Crystal, Space group, Case, Functional, Result
BeZnO2, "P3m1, trigonal", (0001) plane strained biaxially by -1.5%, PET-MAD-S 1.6 (machine-learned potential), elastic strain energy 3.713 meV/atom; ⟨σ∥⟩ (tension positive) -4.411 GPa
Bi2O2Se, "I4/mmm, tetragonal", "under uniaxial strain of -4.5% in the [001] direction, other dimensions fixed", PBE+D3(BJ), elastic strain energy 16.40 meV/atom; tension-positive uniaxial stress -6.511 GPa
TiO2(B), C2/m, "+3.6% uniaxial strain along [010], other dimensions held", Buckingham (force field), elastic strain energy 15.14 meV/atom; tension-positive uniaxial stress 10.57 GPa
Li2BiSbO6, "R3, rhombohedral", (0001) plane strained biaxially by -1.6%, PBEsol, elastic strain energy 5.823 meV/atom; ⟨σ∥⟩ (tension positive) -4.612 GPa